Computed values

When Mn substituting for Ru at the Σ5 (210)[001] symmetric tilt grain boundary in CsCl-type RuAl (2.51 solute atoms per nm²) is calculated with LDA + Landauer transport (remark: the same calculation in r2SCAN missed its lab check on pure metals' clean boundaries; what a magnetic solute adds depends strongly on the functional; may not be converged), the RA of the spin-up channel alone is 3.87 fΩ m² and the RA_↓ is 4.12 fΩ m².

We ran LDA + Landauer transport on Mn at the Σ3(110) twist GB in bcc Mo (occupying Mo lattice sites, 2.37 solutes per nm²) (remark: the same calculation in r2SCAN missed its lab check on pure metals' clean boundaries; the functionals differ widely on the added resistance; what a magnetic solute adds depends strongly on the functional; the functionals differ on the solute's moment; may not be converged) and found that its RA of the spin-up channel alone is 1.59 fΩ m² and its RA_↓ is 1.58 fΩ m².

When the Co-doped Σ9 (221)[1-10] symmetric tilt grain boundary in fcc Rh (occupying Rh lattice sites, 1.15 solutes per nm²) is calculated with r²SCAN + Landauer transport (remark: this method missed its lab check on pure metals' clean boundaries; what a magnetic solute adds depends strongly on the functional; may not be converged), the RA of the spin-up channel alone is 0.830 fΩ m² and the RA_↓ is 0.830 fΩ m².